Crystal  Symmetry  Method  Computed bandgap energy [eV]
Al4SeS3  Cm  HSE06+D3(BJ)  2.03